Simulation summary

With r²SCAN+D3(BJ), we obtain for C6H8Cl4Hg2N2 [P-1, No. 2] a lattice constant a of 3.875 Å, a cell parameter along the b axis of 8.043 Å, a unit cell dimension c of 9.981 Å, a crystallographic density Dx of 3.577 g/cm³ and a mean nearest-neighbour (NN) spacing of 1.483 Å. Calculations on Ag2Se [Pn-3m] with GGA-PBEsol yield a lattice constant a of 5.590 Å, a crystallographic density Dx of 5.604 g/cm³ and a mean nearest-neighbour (NN) spacing of 2.420 Å. Experiment gives Ag2Se (orthorhombic, P212121) a density of 8.2 g/cm³.